added hydrogen atom in amorphous Ti$_{42}$Si$_{8}$N$_{50}$, in one cell, at the highest saddle of the easiest endless path, with nearby atoms N 1.24, Ti 1.89, Ti 1.91, Ti 1.95 Å away, without zero-point energy by PBEsol on rescaled r²SCAN geometries (remark: not checked against measurements; for H in metallic glasses such barriers are mostly above the measured ones; a learned potential made the glass) → overall activation barrier per atom for permeation from H$_{2}$ in the gas phase 1.26 eV, E$_{a}$ for diffusion 1.64 eV
surface reaction N(CH$_{3}$)$_{2}$(ads) + N$_{2}$H$_{4}$(ads) → HN(CH$_{3}$)$_{2}$(ads) + NH$_{2}$NH(ads) on Hf/N-terminated HfN(100) by harmonic transition-state theory on optB88-vdW//rev-vdW-DF2 (remark: the same calculation in rev-vdW-DF2 missed its lab check on barriers; the program warned about an electronic state; a lower minimum than the products' lies just after the saddle) → log10 k$_{b}$ (s⁻¹ per site, unit coverages) at 300 °C 11.3
amorphous In-Ga-Zn-O (In:Ga:Zn = 3:1:2), Zn atom (neighbours O at 1.89, 2.03 and 2.08 Å; H at 1.63 Å; nearest metal Ga at 2.99 Å; 1.63 Å from the defect) at an O vacancy holding two H (charge 0; as two H on metals; the missing O was bonded to 1 In, 1 Ga and 2 Zn; nearest metals Zn at 1.9 Å, Ga at 1.9 Å, Zn at 2.2 Å, In at 2.8 Å and Ga at 3.4 Å) by r2SCAN (remark: such values missed their lab check; a learned potential made the glass) → ⁶⁷Zn C_Q 26.2 MHz, η (EFG) 0.51
bare anatase TiO2(101), etch step CHF3(g) → CHF2 (on 1 O and 1 Ti) + F (on 1 Ti) (CHF3 breaking its C-F bond), 1.16 nm² cell by transition-state theory on RPBE//r²SCAN+rVV10 (remark: not checked against measurements) → common logarithm of the reaction frequency per free site in s⁻¹ at 25 °C, gas supplied at 1 Torr -32.2, common logarithm of the reaction frequency per free site in s⁻¹ at 250 °C, gas supplied at 1 Torr -17.7, common logarithm of the reaction frequency per free site in s⁻¹ at 600 °C, gas supplied at 1 Torr -9.8